Computed values

- ScRhCoSi2 in C2, monoclinic: DFT-PBEsol (remark: doubtful: it relaxed to a cell whose proportions differ from the given one's by over 8%) DOS within ~0.4 eV of E_F 0.517 states/eV per atom, relative energy vs. I-4m2 ordering -8.418 meV per atom
- MgCo6GaC2 in Fm-3m, +1.5% uniaxial strain along [111]: DFT-PBEsol lattice parameter along the a axis 7.425 Å, volumetric mass density 7.656 g cm⁻³, average nearest-neighbour interatomic distance 2.006 Å, shortest Co–X distance (X in the first shell) 1.855 Å, maximum first-shell bond length around cobalt 1.857 Å, mean transverse strain ε_trans -0.464 %
- Sc4CSeS2 in Imma, orthorhombic, Imma order with 62% unlike pairs: DFT-PBEsol DOS within ~0.4 eV of E_F 0.330 states/eV per atom, G_H 74.59 GPa, Young's modulus E in the Hill approximation 182.8 GPa, relative energy vs. Cmmm ordering 73.50 meV per atom, Poisson's ratio (Voigt–Reuss–Hill average) 0.225, longitudinal sound speed in the polycrystalline material 7.101 km s⁻¹
- PbCrF6 in R-3m, rhombohedral: DFT-PBEsol DOS within ~0.2 eV of E_F 0.779 states/eV per atom, spin polarization ratio near the Fermi energy 100 %, largest atomic spin magnetic moment 1.922 μB
- Hg2Mg3S4Se in I-4m2: PET-MAD-S 1.6 (machine-learned potential) E_form -1.0 eV per atom
- Y3Ir in Cmcm, orthorhombic: N12 V/N 26 Å³/atom
- Fe2Pd3Ni3 in Pmmm: DFT-PBEsol DOS within ~0.2 eV of E_F 0.771 states/eV per atom, spin polarization ratio near the Fermi energy -60.41 %, G_H 92.45 GPa, Young's modulus E in the Hill approximation 241.7 GPa, largest atomic spin magnetic moment 3.121 μB, Poisson's ratio (Voigt–Reuss–Hill average) 0.307
- MgCd4S2Se3 in R3m, rhombohedral: PET-OMat-S (machine-learned potential) c44 14.23 GPa, Poisson's ratio (Voigt–Reuss–Hill average) 0.347, longitudinal sound speed in the polycrystalline material 3.865 km s⁻¹, polycrystalline shear wave velocity 1.869 km s⁻¹, elastic Debye temperature θ_D 206.7 K
- Sn3HfSSe7 in Cm: r²SCANh theoretical band gap 0.7 eV
- Pd2Bi in Cmc21, orthorhombic: HSEsol theoretical band gap 0.0 eV; vs measured: Pd2Bi (phase not stated): band gap 0 eV (a metal, no gap)
- RbCuMnTe2 in I-4m2, tetragonal, +2.4% uniaxial strain along [001]: hybrid DFT (HSE06) theoretical band gap 1.8 eV
- TiIrSi in Pnma, orthorhombic: DFT (r2SCAN) lattice parameter along the a axis 6.263 Å, length of lattice vector b 3.855 Å, cell length c 7.208 Å, volumetric mass density 10.23 g cm⁻³, average nearest-neighbour interatomic distance 2.483 Å, shortest Si–X distance (X in the first shell) 2.380 Å
- C10H12Cl2AgN4O2 in P-1, at 3 GPa: r²SCAN+D3(BJ) lattice parameter along the a axis 3.526 Å, length of lattice vector b 7.053 Å, cell length c 11.43 Å, volumetric mass density 2.358 g cm⁻³, average nearest-neighbour interatomic distance 1.268 Å, shortest N–X distance (X in the first shell) 1.321 Å
- InSnBi in Cm, monoclinic: hybrid DFT (HSE06) (remark: doubtful: it includes the strain energy of another functional's geometry) E_form 0.1 eV per atom
- PtPd3Ge2 in P-6m2, hexagonal: DFT (r2SCAN) E_form -0.4 eV per atom
- WNbSi4C6 in P3m1, trigonal: DFT (r2SCAN) V/N 11 Å³/atom